| formula | symmetry | case | functional | remark | maximum zone-center phonon frequency (no LO-TO splitting) [cm^-1] |
|---|---|---|---|---|---|
| ordered ZnGa₁.₅Al₀.₅O₄ | R-3m | +3% biaxial strain in the (0001) plane, other dimensions held | r²SCAN | without LO-TO splitting | 671 |
| VNb | P4/nmm | - | MACE-MPA-0 (machine-learned potential) | without LO-TO splitting | 236 |
| NaScBi₂O₆ | R3 | +1.5% biaxial strain in the (0001) plane | r2SCAN+D3(BJ) | without LO-TO splitting | 557 |
| ordered InP₀.₈Sb₀.₂ | I-4m2 | - | GGA-PBEsol | without LO-TO splitting | 314 |
| Na₂PbSnCl₆ | R3 | - | GGA-PBEsol | without LO-TO splitting | 226 |
| TaAlPt₄ | F-43m | - | r²SCAN | without LO-TO splitting | 304 |
| RuCuGaAl | F-43m | - | MACE-MPA-0 (machine-learned potential) | without LO-TO splitting | 276 |
| SnCd₃STe₃ | Pm | on the lattice of SnGe3STe3 | r²SCAN | without LO-TO splitting | 231 |
| Cs₄AuCuAs₂ | C2/m | at 4 GPa | r²SCAN | without LO-TO splitting | 287 |
| TiPd₇ | Fm-3m | -1.5% biaxial strain in the (001) plane | GFN1-xTB (tight binding) | without LO-TO splitting | 214 |
| BeHgGeSe4 | I-4 | - | HSE | without LO-TO splitting | 491 |
| Cu₂Bi₂O₂SSe | P4mm | +2.4% uniaxial strain along [001] | rVV10 | without LO-TO splitting | 415 |